DFT results

At the r2SCAN meta-GGA level, Li2BaCaN2 (Pmn21) shows an energy of formation of -0.64 eV/atom.